1. SrAgScSe₃ (space group P2₁/m, no. 11): r2SCAN meta-GGA volume 24.5 Å³/atom
2. Co2PtNb4Se12 (space group C2/m): r2SCAN+rVV10 Se 4p-band center vs. E_F (occupied states) -3.37 eV
3. Bi₂O₃ (space group P2₁/c, no. 14): r2SCAN meta-GGA elastic constant C44 37.9 GPa, elastic constant C55 28.1 GPa, elastic constant C66 28.2 GPa, elastic constant C15 2.1 GPa, elastic constant C25 3.3 GPa, elastic constant C35 -3.0 GPa
4. Gd₃CoNi (space group C2/m, no. 12): r2SCAN meta-GGA volume-normalized absorption cross section of a small nanosphere in water (400–700 nm) 18 μm²/μm³, volume-normalized absorption cross section of a small nanosphere in water (700–1350 nm) 5.6 μm²/μm³
5. NiPt₃Al₄ (space group R3, no. 146): r2SCAN meta-GGA nearest-neighbour bond length d(Ni–Al) 2.51 Å, nearest-neighbour bond length d(Pt–Al) 2.51 Å
6. SrIr₆Si₄ (space group P-6m2, no. 187): r2SCAN meta-GGA ⟨V_Bader⟩(Sr) 15.1 Å³, ⟨V_Bader⟩(Ir) 18.6 Å³, ⟨V_Bader⟩(Si) 9.4 Å³
7. Ca₂InSn (space group P4/mmm, no. 123): r2SCAN meta-GGA spectral width of the hyperbolic regime 0.00 eV, mean imaginary part of the interband dielectric function from 800 to 2500 nm 34
8. Mn₅As (space group C2/m, no. 12): r2SCAN meta-GGA bare plasma frequency ω_pl 2.17 eV, r.m.s. Fermi speed 2.12 ×10⁵ m/s, interconnect figure of merit ρλ 24.3 ×10⁻¹⁶ Ω m², ħω_p,min 1.79 eV, largest principal plasma frequency 2.61 eV, resistivity scaling figure of merit ρλ for the best axis 17.9 ×10⁻¹⁶ Ω m²
9. BeCr2PaO6 (space group P1): r2SCAN+U hole effective mass at 18° from the a* axis 2.8 m_e, hole mass m_h at 17 degrees from [011] 20 m_e
10. Y3ZnIn3 (space group C2/m): r2SCAN meta-GGA volume 25.8 Å³/atom
11. CrTi2S4 (space group C2/m): r2SCAN meta-GGA normalized volume derivative of the magnetic moment, (V/M)(dM/dV) 1.23, bulk modulus 75.5 GPa
12. CH5FO4PSc (space group P212121): r2SCAN+rVV10 mean Bader charge on scandium atoms 2.23 e, mean Bader charge on hydrogen atoms 0.30 e, mean Bader charge on carbon atoms -0.78 e, mean Bader charge on phosphorus atoms 3.69 e, mean Bader charge on oxygen atoms -1.46 e, mean Bader charge on fluorine atoms -0.78 e